Computed values

Q: What does DFT-r2SCAN give for SiC (P63mc, #186) (6H, uniaxial tensile stress along [0001])?
A: The interatomic distance of the most elongated Si-C neighbor pair at 12.5% strain in tension is 2.150 Å, the interatomic distance of the most elongated Si-C neighbor pair at 15% strain in tension is 2.234 Å, the interatomic distance of the most elongated Si-C neighbor pair at 15.7% strain in tension is 2.259 Å, the interatomic distance of the most elongated Si-C neighbor pair at 16.2% strain in tension is 2.279 Å, the interatomic distance of the most elongated Si-C neighbor pair at 16.9% strain in tension is 2.309 Å and the interatomic distance of the most elongated Si-C neighbor pair at 17.5% strain in tension is 2.335 Å.